Formula  Symmetry  Case  Functional  Result
W$_{6}$CoPtNi$_{4}$  Amm2, No. 38  -3% isotropic strain within the (100) plane  LDA  mean density of states in a window of roughly ±0.4 eV centred on E$_{F}$ 0.803 states/eV per atom
2H-CuCrO$_{2}$  -  +1.5% isotropic strain within the (0001) plane  PBEsol  total magnetic moment per atom 0.8 μB/atom